[PBE+D3(BJ)] ScVAs3I3 [Pm]: magnetic moment = 0.3 μB per atom